DFT results

According to r²SCAN+rVV10, Hf1 Se1 Te1 in P3m1, #156 has a real permittivity ε′ at 633 nm of -3.3 and an Im(ε) at 633 nm of 20. According to r²SCAN+rVV10, CaF in P4/nmm has a real permittivity ε′ at 633 nm of -0.03 and an Im(ε) at 633 nm of 0.62. According to r2SCAN, Ca4Mg3Al in P4/mmm has a real permittivity ε′ at 633 nm of -6.8 and an Im(ε) at 633 nm of 11. At the r2SCAN level, Ir2 Nb1 Ni1 in P4/mmm, #123 shows a real permittivity ε′ at 633 nm of 16 and an Im(ε) at 633 nm of 47. At the r2SCAN level, Au3 In2 Pt1 in C2/m, #12 shows a real permittivity ε′ at 633 nm of -18 and an Im(ε) at 633 nm of 14. According to r2SCAN, O1 Rh1 Sc3 in Cmcm, #63 has a real permittivity ε′ at 633 nm of -2.4 and an Im(ε) at 633 nm of 14. At the r2SCAN level, Ge3 In1 La2 Pt4 in P-4m2, #115 shows a real permittivity ε′ at 633 nm of -1.3 and an Im(ε) at 633 nm of 11. At the r2SCAN level, V3Fe3Al2 in R3m shows a real permittivity ε′ at 633 nm of 12 and an Im(ε) at 633 nm of 42. At the r2SCAN level, Ag1 Ca2 Ir1 in P4/mmm, #123 shows a real permittivity ε′ at 633 nm of -14 and an Im(ε) at 633 nm of 11. According to r2SCAN, Cr1 Ta1 V1 in Imma, #74 has a real permittivity ε′ at 633 nm of 7.2 and an Im(ε) at 633 nm of 44. At the r2SCAN level, As2 Pd6 Si1 in P-62m, #189 shows a real permittivity ε′ at 633 nm of 3.3 and an Im(ε) at 633 nm of 25. At the r2SCAN level, C5 Nb5 Zr1 in C2/m, #12 shows a real permittivity ε′ at 633 nm of 5.4 and an Im(ε) at 633 nm of 22. At the r2SCAN level, Cu1 Se2 Zr6 in P-62m, #189 shows a real permittivity ε′ at 633 nm of 1.1 and an Im(ε) at 633 nm of 23. At the r2SCAN level, Ir1 Pd1 Zr6 in I4/mmm, #139 shows a real permittivity ε′ at 633 nm of -9.7 and an Im(ε) at 633 nm of 25. According to r²SCAN+rVV10, Ag1 Ba1 Se2 in P4/nmm, #129 has a real permittivity ε′ at 633 nm of 2.7 and an Im(ε) at 633 nm of 1.2. According to r2SCAN, Ba1 In5 Ir1 in P4/mmm, #123 has a real permittivity ε′ at 633 nm of -9.6 and an Im(ε) at 633 nm of 21.